formula  symmetry  case  observed  functional  remark  result
Rb₄Ba₄TiNb₂WO₁₅(O₂)  P1  -  -  HSE06  -  calculated band gap E_g 4.85 eV
CsCl-type AuZn (211)  -  -  -  r2SCAN  -  surface formation energy 0.93 J/m²
Rh₃GaSb  P4/nmm  -  -  r2SCAN  -  theoretical density 10.22 g/cm^3; energy above the convex hull of competing phases -2 meV per atom; cohesive energy of the solid 4.84 eV atom⁻¹; density of states at the Fermi level 0.27 per eV per atom
AgBiS₂  P3₁21  -  AgBiS2 (matildite, P-3m1): density = 6.9 g/cm³ (specific gravity of mineral)  r2SCAN+rVV10  -  theoretical density 6.99 g/cm^3; energy above the convex hull of competing phases -5 meV per atom; cohesive energy of the solid 3.30 eV atom⁻¹
ZnInGaSnN4  P-421m  neutral Ga vacancy, Ga-rich  -  r2SCAN  -  ΔE_f 6.67 eV
Mg₅Ga₂Se₈  P2  -  -  HSE06  -  calculated minimum vertical gap between the valence and conduction bands 2.66 eV; bandgap calculated with spin–orbit coupling (SOC) 2.56 eV
Zn₂VO₄ (001)  Imma  -  -  r2SCAN  -  surface formation energy 0.71 J/m²
Ni₉O₁₄  P1̄  -  -  r2SCAN+U  -  calculated band gap E_g 0.53 eV
Na₈WO₆  R3̄  -  -  r2SCAN  -  magnetic moment per atom 0.00 μB/atom
La₄Ni₃Ir  P3̄m1  -  -  r2SCAN  -  elongation ratio of the Wulff shape 1; Wulff shape flatness 2.98; largest {hkl} Wulff area fraction 60 %; average surface energy γ_avg of the Wulff particle 0.60 J/m²; ΔE_f (5 nm particle) -0.245 eV atom⁻¹; equilibrium crystal shape (ECS) sphericity Ψ 0.75
ordered In₀.₅Al₀.₅N  P1  point defect Zr_Al  -  derived from HSE06, and from a hydrogen-like model (on r2SCAN+rVV10's band mass), and from the study of a defect (r2SCAN+rVV10, against HSE06's band edges)  -  formation energy of the ionised zirconium dopant for a Fermi level at the conduction band edge 0.15 eV
TlHoSe₂  R3̄m  -  -  HSE06+D3  4f moments left out  magnetic moment per atom 0.00 μB/atom
Li₄Sc₃Zr₇Ir₈Cu₃Sn₆Sb₄ (011)  Pm  -  -  r2SCAN  perhaps lowered by a distortion  surface formation energy 1.68 J/m²
CdRh₂S₄  Fd3̄m  -  -  r2SCAN+rVV10  -  formation energy per atom -0.68 eV atom⁻¹
Co₃Pt  P2/c  -  Co3Pt (phase not stated): saturation magnetisation = 1.382 T  r2SCAN  -  site magnetic moment (max.) 2.02 μB; μ_0M 1.44 T; abs(P(E_F)) 66 %; magnetic energy difference ΔE = E_other − E_FM (lowest-energy other order) 39 meV per magnetic atom
K₆LiAl₃Ge₂O₁₂  P1  -  -  r2SCAN  -  modulus of rigidity 32 GPa; Young's modulus 81 GPa